Simulation summary

compound	symmetry	system	functional	remark	workfunction [eV]
tetragonal AuCuIn	I4mm	(100) facet, 8.5 Å thick film	MS-B86bl	-	4.13
trigonal LaYGa2Al2	P-3m1	(11-20) facet, 4.3 Å thick film	HSE06	-	3.49
monoclinic PtTa2S2Se4	C2/m	ultrathin sheet, 2-layer stack	r²SCAN-L	doubtful	5.13
hexagonal V2WB6	P6/mmm	(10-10) facet, 9.0 Å thick film	PBEsol	-	5.34
orthorhombic LaIrGe2	Cmcm	(001) facet, 8.7 Å thick film	PBEsol	-	4.05
tetragonal YTaAl	P4/nmm	(100) facet, 4.1 Å thick film	r²SCAN+SOC	-	3.43
tetragonal TaNi3	-	(100) facet, 3.6 Å thick film	vdW-DF2	-	4.90
orthorhombic Hf2ZrCoCu2Al3	Amm2	(110) facet, 5.6 Å thick film	PBEsol	-	3.89
hexagonal WPt3	P6_3/mmc	(0001) facet, 9.2 Å thick film	r²SCAN+D3(BJ)+SOC	-	5.44
orthorhombic Mg3Au2Zn2	Cmmm	(100) facet, 10.1 Å thick film	LDA	-	4.33
tetragonal Ti2Nb3N5	I4/mmm	(110) facet, 6.5 Å thick film	PBEsol	-	3.09
monoclinic HfNi2Te3	C2/m	(001) facet, 7.1 Å thick film	LDA	-	4.79
tetragonal Ti3InAl2	P4/mmm	(110) facet, 6.1 Å thick film	r2SCAN	-	4.16
tetragonal SrCuPtGe2	I-4m2	(100) facet, 8.6 Å thick film	r2SCAN	-	3.82
Ba5Ag	P4/mmm	(110) surface, 11.7 Å film	r2SCAN	-	2.26
FeCoAl2	-	(110)-oriented slab, about 8 Å thick, with iridium in place of the outermost cobalt	PBEsol	-	4.91